Computed values

According to r2SCAN, tetragonal Co₄CrFe₂Pt₉(114) surface (space group P4/mmm, no. 123) has a r2SCAN molecular adsorption energy of H₂O of -0.91 eV.
According to r2SCAN, V_O⁰ in tetragonal O₆Ru₂Ta (space group P4₂/mnm, no. 136) has a vacancy-induced change in total magnetic moment of 0.62 μ_B.
According to HSE06, monoclinic Ba₄O₁₂Sr₃ (space group C2/c, no. 15) has a heat of formation of -2.03 eV atom⁻¹.
At the r2SCAN level, cubic Al₇Dy₆Ni₁₆ (space group Fm3̄m, no. 225) shows a heat of formation of -0.57 eV atom⁻¹.
At the r2SCAN+rVV10 level, cubic C₃Sc₄(100) surface (space group I4̄3d, no. 220) shows an IE (semilocal DFT) of 3.07 eV and a depth of the conduction band minimum below the vacuum level in semilocal DFT of 2.53 eV.
At the r2SCAN level, rhombohedral Co₃MnScTa(022̄1) surface (space group R3m, no. 160) shows an E_surf of 2.34 J/m2.
According to r2SCAN, triclinic AsBGe₆Ni₁₆Pt₁₆Si₂₄(001) surface (space group P1, no. 1) (slab: large) has a DFT-r2SCAN H₂O adsorption energy of -0.38 eV, a DFT-r2SCAN NH₃ adsorption energy of -1.10 eV and a ΔEad(H₂O) − ΔEad(NH₃) from DFT with r²SCAN of 0.71 eV.
According to the study of adsorption in HSE06 (starting from r2SCAN's structures), tetragonal AgCuMgS₄Si(110) surface (space group I4̄, no. 82) (slab: large) has an E_ads of N₂ (HSE06) of -0.40 eV.
At the HSE06 level, orthorhombic AlNO₂Sr₂ (space group Pnma, no. 62) shows a calculated VBM–CBM gap of 3.75 eV.
At the HSE06 level, orthorhombic InRb₃Sb₂ (space group Ibam, no. 72) shows a calculated min. direct gap of 1.24 eV and a calculated E_gap with SO coupling of 1.11 eV.
At the r2SCAN level, KPbBiTeO6 (space group R-3) shows a crystal density of 6.61 g cm⁻³, a ΔE vs. competing phases of 23 meV/atom and a cohesive energy (E_coh) of 3.89 eV atom⁻¹.
At the r2SCANh level, triclinic Ge₃MnO₂₄P₆Sr₂ (space group P1̄, no. 2) shows an average volume per atom of 11.8 Å³/atom.
At the r2SCAN level, orthorhombic Al₂O₆W (space group Pnma, no. 62) shows a r2SCAN high-frequency relative permittivity of 4.29.
According to r2SCAN, V_Ga⁰ in hexagonal Ga₂IrZr₆ (space group P6̄2m, no. 189) (Ga-rich) has a ΔEf of 3.45 eV.
At the r2SCAN level, monoclinic BaCaLi₄N₆Si₂Sr (space group C2, no. 5) shows a shear modulus G of 61 GPa and a modulus of elasticity of 151 GPa.
According to r2SCAN, Cs2RbSc9Hf6N18 (space group P-31m) has a shear modulus G of 104 GPa and a modulus of elasticity of 259 GPa.